DFT results

PdIn [C2/m], (100) surface, 12.2 Å film | HISS | work function Φ: 4.30 eV
Ti6CuTe2, (10-10) film, about 12 Å thick (on the ordered crystal's own axes), with Hf for the outermost Ti | r2SCAN (remark: doubtful) | work function Φ: 3.60 eV
Sc4Rh2Ga [No. 166], Al incorporated on the Ga sublattice (Al_Ga), 1 out of 4 | HSE06 | energy of substitution: 0.33 eV
Si7C4Ge3 [No. 1], neutral vacancy on the C sublattice (V_C) (site 2 of 4), 28-site supercell, all Δμ = 0 relative to the elemental phases | r2SCAN+SOC (remark: doubtful: it includes the strain energy of another functional's geometry) | energy of formation: 1.36 eV